Calculated properties

Task: estimate the PBE0-D3(BJ) on r2SCAN+rVV10 geometries result for the reaction Ti-O + NH3 → Ti-NH2 + H-O of one molecule with one Ti-O bond in amorphous TiO2 (at one 1.92 Å bond picked for a low transition state, with the attacked Ti bonded to 5 O, and the leaving O to 3 Ti at angles of 105° and 114° to the bond) (remark: not checked against measurements; a learned potential made the glass; other bonds change too; the search is unsure in glasses with a metal).
Answer: pre-reactive complex energy relative to the separated reactants (free molecule and empty glass) -0.59 eV

Task: estimate the optB88-vdW//rev-vdW-DF2 result for the reaction RhH(PF3)2* → RhH(PF3)* + PF3* on Al/Rh-terminated RhAl(110) (remark: this method puts whole depositions too far uphill).
Answer: ΔE_rxn (species adsorbed separately) -0.42 eV

Task: estimate the ωB97M-V//r2SCAN+rVV10 result for V(NMe2)4 adsorbed on α-cristobalite SiO2(101) with 4.9 single silanols per nm² (coverage 0.61 per nm², intact) (remark: the same calculation in r2SCAN+rVV10 missed its lab check; at best metastable, as a reacted form is lower in r2SCAN+rVV10).
Answer: adsorption energy (negative if bound) -0.93 eV

Task: estimate the HSE06 on r2SCAN geometries result for an O atom (bonded to 1 In, 1 Ga and 1 Zn; 3.24 Å from the defect) at interstitial H (charge +1; as a hydroxyl; nearest metals In at 2.3 Å, Zn at 2.4 Å, Zn at 2.4 Å, Ga at 2.7 Å and In at 2.8 Å) in a-InGaZnO4 model prepared by cooling at 3 K/ps (remark: such values missed their lab check; a learned potential made the glass; includes a lasting rearrangement of the glass).
Answer: ¹⁷O NMR quadrupolar coupling parameter C_Q 5.86 MHz

Q: What does r2SCAN+rVV10//rev-vdW-DF2 give for Co(cyclo[CCHCHCHCH])(CO)2/Co(0001) (remark: the same calculation in rev-vdW-DF2 missed its lab check; its magnetic state may differ from rev-vdW-DF2's; some starts fell apart, so it may be short-lived)?
A: The formation energy taking Co(s), CH4(g), H2O(g) and H2(g) as the reference states is 9.15 eV.

Task: estimate the ωB97M-V//ωB97X-D3(BJ) result for the gas-phase dissociation Hf(CH2tBu)Cl3⁺ (rearranged) → Hf(CH2tBu)Cl2⁺ (rearranged) + Cl (remark: not checked against measurements).
Answer: energy of dissociation at 0 K 2.73 eV

Task: estimate the r2SCAN ΔSCF result for an added O atom (bonded to 6 W at 1.95 to 2.63 Å; 3.3 Å into the electrode from the electrode's outer plane) at interstitial O (3.3 Å into the electrode from the electrode's outer plane) in a stack of W(110)–amorphous Al2O3–W(110) junction with O added at an areal density of 6.2 nm⁻² (remark: atoms' shifts narrowly missed their lab check; one small model of the interface; the stack has a lower, rebuilt form; the shift's zero is unsure by a few tenths of an eV; includes this model's interface dipole).
Answer: EB(O 1s) − ⟨EB⟩(O 1s in defect-free amorphous Al2O3, 3–5.5 Å from the metal) 0.04 eV

Task: estimate the r2SCAN-D4//ωB97X-D3(BJ) result for the gas-phase dissociative electron attachment e⁻ + GaMe2(NHtBu) → GaMe(NHtBu) + CH3⁻ (remark: not checked against measurements).
Answer: 0 K thermochemical threshold energy 3.11 eV

Q: What does r2SCAN+rVV10 give for the reaction (O)2Al(OiPr)* + H2O → (O)2Al(OH)* + iPrOH (co-reactant's ligand exchange; following O-H* + AlMe2(OiPr) → O-AlMe(OiPr)* + CH4 and then O-H* + O-AlMe(OiPr)* → (O)2Al(OiPr)* + CH4; the grafted Al is bonded to one Al, two O and one OH of the surface) on hydroxylated α-Al2O3(0001) surface (15.3 bridging OH nm⁻²) (1.37 nm² supercell)?
A: The q_Bader of the reacting Al atom at the TS is 2.59 e and the q_Bader of the reacting H atom at the TS is 0.62 e.

Q: What does HSE06-D3(BJ)//r2SCAN+rVV10 give for the reaction Al* + 3 F* + TMEDA(g) → Al vacancy + AlF3(TMEDA)(g) (TMEDA = tetramethylethylenediamine) at a top Al atom (originally bonded to 4 F and 2 O) on non-crystalline AlOF (for a reconstructed variant of the surface, lateral cell area 1.39 nm²) (remark: not checked against measurements; one site of one small amorphous model)?
A: The overall reaction energy per atom removed is 3.16 eV.

Task: estimate the CCSD(T)//ωB97X-D3(BJ) result for the gas-phase dissociative electron attachment e⁻ + SiH2(OiPr) → SiH2⁻ + OiPr (remark: not checked against measurements).
Answer: 0 K thermochemical threshold energy 2.74 eV

Task: estimate the HSE06 ΔSCF on r2SCAN+rVV10 geometries result for an F atom (bonded to C; 2.2 Å above the adsorbate-free surface's top heavy atom; one of 3 alike) of intact adsorbed hexafluoroacetylacetone (enol) on β-Si3N4(0001) termination carrying 6.0 NH2 + 6.0 NH per nm² (adsorbed at a surface density of 0.67 × 10¹⁴ per cm²) (remark: its lab check passed, but had no case like this; at best metastable, as a reacted form is lower).
Answer: F 1s BE (vs. E_vac of the adsorbate-free surface, one-point calibration to experiment) 691.26 eV

Q: What does DFT (r2SCAN) give for an O₂Ge-back-bonded Ge dangling bond near the GeO2/Ge(001) interface of model 2 (1.1 Å into the amorphous GeO2 from interface 1, total charge 0, reaction: Ge• + HF → Ge-F + H) (remark: one path at one site in one model; a route with other bond changes is lower; an end point may not be fully relaxed; more than one step, with one saddle converged; the path dips below its start; not checked against measurements)?
A: The Ea,fwd is 1.68 eV.

Q: What does HSE06 on r2SCAN geometries (VASP) give for zinc on a gallium site at an antiphase domain boundary lying on (110) in GaAs (No. 216) (boundary with a lateral offset from the ideal structure, -1 charge state, energy at its bulk site set to zero) (remark: not checked against measurements)?
A: The segregation energy at a site with 1 gallium and 3 arsenic neighbours, 0.9 Å from the fault centre is 0.270 eV and the segregation energy at a site with 4 arsenic neighbours, 3.0 Å from the fault centre is -0.054 eV.

Q: What does RPBE on rescaled rev-vdW-DF2 geometries give for the Al3Ti(110) slab with one N atom substituted at the Ti site 4.0 Å below its Al-terminated surface (N shifts off the site during geometry optimization) (remark: the same calculation in rev-vdW-DF2 missed its lab check on pure metals)?
A: The energy change on replacing one titanium atom with nitrogen drawn from gaseous NH3 less 3/2 H2, the removed atom going to solid titanium is 2.61 eV.

Q: What does DFT (r2SCAN) give for a Si dopant on a Sr site in cubic TiSrO3 (No. 221) (remark: the perfect host is probably unstable at 0 K)?
A: The dNN(Si–O) at q = +2 is 1.64 Å, the off-center displacement of Si (charge state +2) is 1.32 Å, the dNN(Si–O) at q = 0 is 1.81 Å and the off-center displacement of Si (charge state 0) is 0.93 Å.